DFT results

one HF molecule on free-standing monolayer h-BN with a pyrene-shaped 16-atom pore (four fused rings) whose 10 edge atoms are each terminated by one H, side-asymmetric relaxed defect, upper side defined by convention; RPBE-D3(0) on r2SCAN+rVV10 geometries (remark: r2SCAN+rVV10 missed its lab check on the few such cases measured; partly strain, at r2SCAN+rVV10's lattice constant; only a gas that has settled in a well meets a barrier); E_TS − E_sheet − E_gas for permeation -0.256 eV
one H2O molecule on free-standing monolayer 1H-MoS2 with a hole of one ring (three Mo and three S columns); HSE06-D3(BJ) on r2SCAN+rVV10 geometries (remark: r2SCAN+rVV10 missed its lab check on the few such cases measured; the empty sheet may be in a higher spin state; one such state, which may not be the lowest); ΔE_chem vs free gas -1.99 eV
one O2 molecule on free-standing graphene with an N_4V_2 defect (a divacancy whose 4 rim atoms are N); HSE06-D3(BJ) on r2SCAN+rVV10 geometries (remark: r2SCAN+rVV10 missed its lab check on the few such cases measured; the gas bonds to the opening on its way, and may stay there; the molecule splits and forms again on the way; the molecule can also react with the sheet; partly strain, at r2SCAN+rVV10's lattice constant); E_TS − E_sheet − E_gas for permeation 2.97 eV; permeation barrier height E(TS) − E(physisorbed) 3.08 eV